[r²SCAN] perovskite YTiO3 in Pnma, (100) surface (remark: on (100), next to Ti and Y): energy of H2's fragments side by side in r2SCAN = -1.73 eV